## coherent epitaxial Os film on Ni(111)
rev-vdW-DF2 results
remark: the same calculation in r2SCAN+rVV10 missed its lab check on wetting; the program warned about an electronic state
energy change per atom on transferring metal from its unstrained bulk to monolayer 2: 1.12 eV
energy change per atom on transferring metal from its unstrained bulk to monolayer 3: 1.15 eV

## coherent epitaxial Ir film on Ag(110)
RPBE results
remark: the same calculation in r2SCAN+rVV10 missed its lab check on wetting; a layer relaxed to another structure in this method
energy change per atom on transferring metal from its unstrained bulk to monolayer 2: -0.33 eV

## coherent epitaxial Zn film on Ag(110)
RPBE results
remark: the same calculation in r2SCAN+rVV10 missed its lab check on wetting; two layers have merged into one denser, buckled layer
energy change per atom on transferring metal from its unstrained bulk to monolayer 2: 0.09 eV
energy change per atom on transferring metal from its unstrained bulk to monolayer 3: -0.16 eV

## pseudomorphic Os on bare cubic TaN(100)
rev-vdW-DF2 results
remark: the same calculation in r2SCAN+rVV10 missed its lab check on wetting; depends on the slab's thickness, as the crystal is unstable; a layer relaxed to another structure in this method; includes a change of the substrate itself; a form with a torn or sheared substrate is lower; a soft, vacancy-free slab, unlike the real crystal; the slab's layers can slide, which moves energies by 0.2 eV
energy change per atom on transferring metal from its unstrained bulk to monolayer 2: 0.60 eV

## pseudomorphic Cu on bare cubic TaN(100)
GGA-PBEsol results
remark: the same calculation in r2SCAN+rVV10 missed its lab check on wetting; depends on the slab's thickness, as the crystal is unstable; a layer relaxed to another structure in this method; a form with a torn or sheared substrate is lower; a soft, vacancy-free slab, unlike the real crystal; the slab's layers can slide, which moves energies by 0.2 eV
energy change per atom on transferring metal from its unstrained bulk to monolayer 2: -0.29 eV

## coherent epitaxial Ru film on Ni(100)
GGA-PBEsol results
remark: the same calculation in r2SCAN+rVV10 missed its lab check on wetting; the program warned about an electronic state
energy change per atom on transferring metal from its unstrained bulk to monolayer 2: 0.69 eV
energy change per atom on transferring metal from its unstrained bulk to monolayer 3: 0.49 eV
energy per atom to bury the first monolayer beneath the top substrate layer: -0.07 eV

## pseudomorphic Cu on Ni(111)
r2SCAN+rVV10 results
remark: this method missed its lab check on wetting; the program warned about an electronic state
energy change per atom on transferring metal from its unstrained bulk to monolayer 2: 0.01 eV
energy change per atom on transferring metal from its unstrained bulk to monolayer 3: 0.00 eV

## coherent epitaxial Ru film on Ag(110)
RPBE results
remark: the same calculation in r2SCAN+rVV10 missed its lab check on wetting; a layer relaxed to another structure in this method
energy change per atom on transferring metal from its unstrained bulk to monolayer 2: 0.18 eV

## coherent epitaxial V film on Rh(100)
RPBE results
remark: the same calculation in r2SCAN+rVV10 missed its lab check on wetting; a layer relaxed to another structure in this method
energy change per atom on transferring metal from its unstrained bulk to monolayer 2: -0.12 eV
energy change per atom on transferring metal from its unstrained bulk to monolayer 3: 0.23 eV

## lead film strained to the in-plane lattice constant of bare ZrN(100)
rev-vdW-DF2 results
remark: the same calculation in r2SCAN+rVV10 missed its lab check on wetting; a layer relaxed to another structure in this method
energy change per atom on transferring metal from its unstrained bulk to monolayer 2: 0.04 eV

## pseudomorphic Pd on V(110)
r2SCAN+rVV10 results
remark: this method missed its lab check on wetting; the slab's magnetism may be an artefact; this method wrongly makes the bulk metal magnetic
energy change per atom on transferring metal from its unstrained bulk to monolayer 2: 0.18 eV
energy change per atom on transferring metal from its unstrained bulk to monolayer 3: 0.16 eV

## coherent epitaxial V film on Ni(110)
rev-vdW-DF2 results
remark: the same calculation in r2SCAN+rVV10 missed its lab check on wetting; the program warned about an electronic state
energy change per atom on transferring metal from its unstrained bulk to monolayer 2: 0.10 eV
energy change per atom on transferring metal from its unstrained bulk to monolayer 3: 0.16 eV
binding energy per atom of the first monolayer relative to free atoms (positive = bound): 5.55 eV
energy per atom to bury the first monolayer beneath the top substrate layer: -0.50 eV

## coherent epitaxial Mo film on Zn(0001)
rev-vdW-DF2 results
remark: the same calculation in r2SCAN+rVV10 missed its lab check on wetting; a layer relaxed to another structure in this method
energy change per atom on transferring metal from its unstrained bulk to monolayer 2: 0.48 eV
energy change per atom on transferring metal from its unstrained bulk to monolayer 3: 0.55 eV

## coherent epitaxial Fe film on Ir(111)
RPBE results
remark: the same calculation in r2SCAN+rVV10 missed its lab check on wetting; a layer relaxed to another structure in this method
energy change per atom on transferring metal from its unstrained bulk to monolayer 2: 0.04 eV
energy change per atom on transferring metal from its unstrained bulk to monolayer 3: 0.16 eV

## ruthenium film strained to the in-plane lattice constant of bare ZrN(100)
r2SCAN+rVV10 results
remark: this method missed its lab check on wetting; a stack has a lower form in a 2×2 cell
energy change per atom on transferring metal from its unstrained bulk to monolayer 2: 0.36 eV
energy change per atom on transferring metal from its unstrained bulk to monolayer 3: 0.19 eV

## pseudomorphically strained Rh thin film on an adsorbate-free cubic TaN(100) substrate
r2SCAN+rVV10 results
remark: this method missed its lab check on wetting; depends on the slab's thickness, as the crystal is unstable; includes a change of the substrate itself; a form with a torn or sheared substrate is lower; a soft, vacancy-free slab, unlike the real crystal; the slab's layers can slide, which moves energies by 0.2 eV
energy change per atom on transferring metal from its unstrained bulk to monolayer 2: 0.70 eV